[rVV10] In4Ga2Te3Se3 (Cm), sheet, 1 layer: energy of cleavage = 0.3 J m⁻²